DFT results

B at the Se position in orthorhombic antimony(III) selenide (Wyckoff position 4c, coordinated by 5 Sb at an average distance of 3.00 Å) was studied in r2SCAN+rVV10, where its Bader charge of the B atom in charge state +5 equals 1.00 e, its Bader charge of the B atom in charge state +3 equals 0.52 e, its Bader charge of the B atom in charge state +1 equals 0.16 e, its Bader charge of the B atom in charge state -1 equals 0.24 e and its Bader charge of the B atom in charge state -3 equals -0.73 e.